HSE06 gives polar orthorhombic (Pca21) HfO2 with Al on 6.25% of the cation sites, compensating vacancies on 1.56% of the O sites and uncompensated vacancies on 3.12% of the O sites (stress-free, one quasi-random Hf30Al2O61 cell) (remark: not checked against measurements) a unit-cell dimension a of 5.225 Å, a b lattice parameter of 5.005 Å and a c lattice parameter of 5.028 Å.

RPBE//rev-vdW-DF2 gives Al(CH₃)₂Cl₂(a) → Al(CH₃)₂Cl(a) + Cl(a) on IrAl(110)-Al/Ir (remark: this method puts whole depositions too far uphill) a reaction energy E_rxn, non-interacting separate adsorbates of -0.67 eV.

LAK gives Os2B3 (space group P63/mmc) (r2SCAN structure) an average carrier speed at the Fermi level of 8.00 ×10⁵ m/s.

HSE06 predicts that a Mg atom occupying an In lattice site (Mg_In) in bixbyite In₂O₃ (space group #206) (charge 0, spin 1/2, on the In site with 6 O at a mean 2.19 Å, about C2 symmetry, nucleus: In with 6 O at 2.12 to 2.23 Å, 2.23 Å from the atom with the most spin, mean of 2 alike) (remark: a lower, rearranged state exists) has an e²Qq/h of ¹¹⁵In of 139 MHz, a quadrupole asymmetry parameter of 0.78, a net unpaired spin inside the atomic Voronoi polyhedron of -0.004 electrons, a Ns↑ − Ns↓ in the atom's PAW sphere of -0.002 electrons and a l = 1 component of the spin population in the atom's PAW sphere of -0.003 electrons.

HSE06 predicts that Sr and Hf co-doped wurtzite GaN (25% and 25% of cation sites, respectively) (cell and ions relaxed to zero stress, one Ga₂₄Sr₁₂Hf₁₂N₄₈ SQS cell, single ferroelectric domain) (remark: the same calculation in r2SCAN+rVV10 missed its lab check) has an effective piezoelectric coefficient d33,f of a clamped film along c of 9.24 pm/V.

LDA gives the antipolar Pbca phase of Hf₀.₅Zr₀.₅O₂ (film constrained in plane to the (001) net of the polar phase, biaxially strained by -3%, own lowest-energy orientation, alloy modeled by one Hf₁₆Zr₁₆O₆₄ SQS) (remark: not checked against measurements) a relative energy with respect to the ferroelectric Pca2_1 film of -94.0 meV per formula unit.

optB88-vdW//rev-vdW-DF2 gives N(CH₃)₂/Mo(321) (A = 1.11 nm²) an average formation energy per adsorbate at a coverage of 6.3 nm⁻², relative to gas-phase CH₄, NH₃ and H₂ of 0.93 eV.

PBE0-D3(BJ) on r2SCAN+rVV10 geometries predicts that one Kr atom in OSG network (SiCOH) of composition Si₂₇C₁₈O₄₅H₅₄ with 1.5 silicon atoms per CH3 group (lowest-energy site in one cell, centered 2.64 Å from the nearest atom of the pristine glass, shortest contact Kr–H 2.87 Å) (remark: not checked against measurements; the glass is a bond-switching model) has an energy of solution from the gas phase (negative if energetically favourable) of -0.13 eV.

optB88-vdW//rev-vdW-DF2 gives the reaction NH₃* + F* → NH₂* + HF* on the W(110) surface (remark: not checked against measurements) a reaction energy E_rxn, non-interacting separate adsorbates of 0.80 eV.

LAK + defect scattering theory predicts that a Ga atom occupying a Ru lattice site (Ga_Ru) in RuAl (space group #221) (remark: not checked against measurements) has a Δρ0/c in the dilute limit of 6.05 μΩ cm per at.%.

r2SCAN gives a Si atom occupying a Ga lattice site (Si_Ga) in corundum-type Ga₂O₃ (q = +1) an off-centre shift of silicon relative to the lattice site of 0.12 Å.

r2SCAN+rVV10 gives perovskite BaTiO₃ with 6 Ba replaced by Ca in a supercell of 8 formula units (single stress-free SQS cell, P42mc) (remark: not checked against measurements) a fractional contribution of oxygen to the valence band edge of 0.97 and a fraction of Ti character at the bottom of the conduction band of 0.95.

DD-PBE0 on HSE06 geometries predicts that the Cu-Al pair (Cuᵢ–Al_Si) in alpha-quartz SiO₂ (charge -1, spin 1/2, about C2 symmetry, nucleus: Cu with 2 O at 2.07 Å and 1 Si at 2.30 Å, part of the defect and with the most spin) (remark: transition-metal guests' couplings missed their lab check; this charge is never the stable one; much of the isotropic part may be the PAW potential's error; the orbital term is left out, and may be large) has a ⁶³Cu isotropic hyperfine constant of 3049 MHz.

transition-state theory on ωB97M-V//r2SCAN+rVV10 predicts that tetrakis(dimethylamido)hafnium adsorbed on a full inhibitor layer of butylphosphonic acid (bound by BuPO3H2 + OH* → PC4H10O3* + H2O; 4.5 per nm²), less one molecule per cell, on hydroxylated monoclinic ZrO₂(1̄11) with 4.5 bridging OH nm⁻² (surface cell area 1.33 nm², p = 10 Pa) (remark: not checked against measurements; the reference layer relaxed to a lower form; with estimated vibrations) has a log10 θeq of the intact molecule at 250 °C, neglecting reactions of -7.3.

binary-encounter-Bethe (BEB) theory on Hartree-Fock orbitals with an ωB97M-V threshold predicts that gaseous Hf(NMe2)2(NEtMe) (name: bis(dimethylamido)(ethylmethylamido)hafnium) (remark: not checked against measurements; Hartree-Fock's electronic state may differ from DFT's) has a total electron impact ionisation cross-section at 8 eV of 1.01 Å², a total electron impact ionisation cross-section at 10 eV of 1.90 Å², a total electron impact ionisation cross-section at 12 eV of 3.19 Å², a total electron impact ionisation cross-section at 15 eV of 5.76 Å², a total electron impact ionisation cross-section at 20 eV of 11.9 Å² and a total electron impact ionisation cross-section at 30 eV of 21.2 Å².

harmonic transition-state theory on r2SCAN+rVV10//rev-vdW-DF2 predicts that the reaction Ru(acac)3* → Ru(CH3C(O)CHC(CH2)O)(acac)2* + H* on Ru(0001) precovered with 5.0 H per nm² (1.59 nm² cell, acac: acetylacetonate) (remark: the same calculation in rev-vdW-DF2 missed its lab check on clean surfaces' barriers; the search may have missed a lower arrangement of the layer; may be too fast, as any rise to the separated fragments isn't counted) has a log10 kf(200 °C) in s⁻¹ of 12.8, a log10 kf(300 °C) in s⁻¹ of 12.7 and a log10 kf(400 °C) in s⁻¹ of 12.7.